Simulation summary

Cs₂RbLaF₆ (space group P2₁/c); DFT (r2SCAN); electron effective mass m* 0.51 m0
Zr2Rh4Pt2B (space group I4/mmm); DFT (r2SCAN); free-carrier plasma frequency 3.24 eV; RMS Fermi velocity 3.28 ×10⁵ m/s; ρ·λ 17.3 ×10⁻¹⁶ Ω m²; minimum plasma frequency 3.19 eV; maximum Drude plasma frequency 3.27 eV; ρ0λ along the best axis 16.5 ×10⁻¹⁶ Ω m²
La2PtAl (space group Amm2); DFT (r2SCAN); magnetic moment 0.13 μB/atom
ZrNiAu (space group I4mm); DFT (r2SCAN); occupation n_4d per Zr atom 3.2; EF-referenced center of mass of the occupied Zr 4d partial DOS -2.76 eV; occupation n_3d per Ni atom 8.9; EF-referenced center of mass of the occupied Ni 3d partial DOS -1.71 eV; occupation n_5d per Au atom 9.5; EF-referenced center of mass of the occupied Au 5d partial DOS -5.45 eV
Pd₆CuSb (space group C2/m); DFT (r2SCAN); DOS at the Fermi level (SOC included) 0.42 per eV per atom
SrCoGe2O6 (space group C2/c); r²SCAN+U; Co NQCC (absolute value) 98.9 MHz; highest Co NQR frequency 21.0 MHz; principal component of the electric field gradient at the germanium site -11.2 ×10²¹ V/m²; electric field gradient asymmetry η at the germanium nucleus 0.68; Ge NQCC (absolute value) 53.3 MHz; highest Ge NQR frequency 8.54 MHz
ZnSnGe2Cl8 (space group P-1); r²SCAN+rVV10 shifted to the HSE06 gap; RI (long-wavelength limit) 2.06; ion-clamped dielectric constant 4.22; refractive index at 589 nm 2.14; long-wavelength birefringence 0.090; birefringence (λ = 589 nm) 0.099; Abbe number Vd 18
alpha-Na₂PtO₃; DFT (r2SCAN); calculated Eg 1.90 eV